| crystal | space group | system | theory | cell length a [Å] | lattice constant b [Å] | c-axis length [Å] | mass density [g cm⁻³] | nearest-neighbor distance averaged over all atoms [Å] | V-site bond length averaged over the 6 nearest neighbours [Å] |
|---|---|---|---|---|---|---|---|---|---|
| VW2NbC4 | Pmm2 | at 5 GPa | r2SCAN | 2.915 | 5.593 | 5.061 | 11.26 | 2.160 | 2.164 |